surface reaction CH<sub>2</sub>CHNH<sub>2</sub>_ads → CH<sub>2</sub>CHNH_ads + H_ads on NiAl(110), Al/Ni termination / optB88-vdW//rev-vdW-DF2 (remark: not checked against measurements) / reaction energy (each species adsorbed separately): -0.14 eV
loss of one H atom from adsorbed SiH<sub>2</sub>F to the surface, forming SiHF* and H*, on Si-terminated MoSi<sub>2</sub>(112) in the tetragonal phase / rev-vdW-DF2 (remark: not checked against measurements) / reaction energy (each species adsorbed separately): -0.32 eV